First-principles data

| Formula | Case | Method | Remark | Relative energy at s = 0.33 Å [meV per 5-atom cell] | Relative energy at s = 0.66 Å [meV per 5-atom cell] | Relative energy at s = 1 Å [meV per 5-atom cell] | Relative energy at s = 1.34 Å [meV per 5-atom cell] | Relative energy at s = 1.67 Å [meV per 5-atom cell] | Relative energy at s = 2.02 Å [meV per 5-atom cell] |
|---|---|---|---|---|---|---|---|---|---|
| α-In2Se3-type monolayer of Al2S2Se (S-Al-S-Al-Se from the bottom) | homogeneous switching, fixed lattice constants, start: fourfold cation beneath, sixfold above, s = all-atom path length, polar state with fourfold cation beneath | r2SCAN+rVV10 | not checked against measurements | 12.4 | 42.0 | 80.8 | 121.0 | 156.3 | 189.0 |